DFT results

* InGaZnO4 in the amorphous state, O atom (bonded to 1 In and 3 Zn; 3.05 Å from the defect) at interstitial H (charge -1; as H on metal; nearest metals Zn at 1.7 Å, Zn at 1.7 Å, Ga at 2.2 Å, In at 2.8 Å and In at 3.0 Å): r2SCAN (remark: not checked against measurements; a learned potential made the glass; usually not the lowest form at this charge; without the cell's charged background, about 0.2 eV higher per unit of positive charge; with the core hole its sign may differ) initial-state O 1s core-level binding energy shift relative to the O average in the defect-free film 0.11 eV, O 1s binding energy shift without final-state effects, relative to the same atom in the absence of the defect 0.01 eV